Within r²SCAN, HgCd5S2Se4 (space group P3m1) is found to have a calculated minimum direct band gap of 0.633 eV.
CsBrF (space group I4/mmm) ((001) biaxial strain, ε = -1.5%) was studied in HSE06@PBE, where its calculated minimum direct band gap equals 3.836 eV.